When Cd2Cs2LaS6Sc [C2/m] (1 + 1 superlattice) is calculated with DFT-HSE06, the 50th-percentile optical transition energy is 7.041 eV.

When SiTaTi [P4/nbm] (2 + 2 superlattice) is calculated with rMS-RPBEl, the theoretical E_gap is 0.00 eV.

Experiment gives Ag0.5Au0.5 (alloy, Fm-3m) a formation enthalpy of -0.95 kcal/mol (solid solution). We ran WC on AgAu [R-3m] (remark: doubtful: it includes the strain energy of another functional's geometry) and found that its formation energy from the elements is -0.04 eV atom⁻¹.

When BiCa2Cu2Sb [P-4m2] (1 + 1 superlattice) is calculated with WC, the DOS within ~0.4 eV of EF is 0.088 states/eV per atom.

When ordered ReAl0.5Ga0.5Si [P4mm] (1 + 1 superlattice) is calculated with DFT-PBEsol (remark: doubtful: the gap is so narrow that the bands may be inverted), the me* is 0.50 m₀.

We ran DFT-PBEsol on GeTi [Pnma] and found that its V/N is 15.6 Å³ per atom.

We ran rev-vdW-DF2 on AgAuO2 [P2/m] (1 + 1 superlattice) and found that its V/N is 14.7 Å³ per atom.

When C2Ge2PbSn [Pmm2] (2 + 2 superlattice) is calculated with DFT-PBEsol (remark: doubtful: the cells may differ in a second way, such as a distortion that only some of them made, so their differences needn't come from the stated change), the mean bond length at the Pb site for 2-fold coordination is 2.388 Å.